| compound | space group | case | theory | result |
|---|---|---|---|---|
| MoPd7 | C2/m | (10-1) surface | r2SCAN meta-GGA | specific surface energy 1.90 J/m² |
| pyrochlore Y2Hf2O7 | Fd-3m | - | HSE06 with spin-orbit coupling | computed electronic band gap 4.72 eV |
| TiV$_3$O$_9$ | Cc | - | r2SCAN+U | min ω$_{opt}$(Γ) 53 cm^-1 |
| CaLaN$_4$ | C2 | - | r2SCAN meta-GGA | ρ 4.67 g/cc; formation energy with respect to competing phases 28 meV/atom; atomisation energy per atom 5.01 eV per atom; N(E$_F$) 0.47 per eV per atom |
| IrSbS | Pca2$_1$ | - | r2SCAN meta-GGA | κ$_{lat}$ along the a axis at room temperature from the phonon Boltzmann equation in r2SCAN 21.47 W/m·K; r2SCAN lattice thermal conductivity κ$_L$ in the b direction at room temperature from the phonon Boltzmann equation 19.39 W/m·K; lattice thermal conductivity along [001] at room temperature obtained by solving the BTE with r2SCAN force constants 22.55 W/m·K; phonon mean free path at 50% cumulative lattice thermal conductivity at room temperature (BTE, r2SCAN) 113.0 nm; Tr(κ$_L$)/3 of the isotopically pure material at room temperature (BTE, r2SCAN functional) 21.50 W/m·K; four-phonon scattering fraction for heat-carrying modes at room temperature from the Boltzmann transport equation with r2SCAN 3.1 % |
| VW | Cmmm | - | r2SCAN meta-GGA | formation energy -0.07 eV per atom |
| NaInCl$_4$ | C2/m | - | a thermal average over PBEsol's bands (fitted to HSE06's) | conduction-band conductivity mass m*$_σ$ based on HSE06 band energies 0.545 mₑ |
| PbCu$_2$CdSeS$_3$ | Cm | - | r2SCAN meta-GGA | phonon mean free path at 50% cumulative lattice thermal conductivity at room temperature (BTE, r2SCAN) 88.9 nm; four-phonon scattering fraction for heat-carrying modes at room temperature from the Boltzmann transport equation with r2SCAN 16.5 % |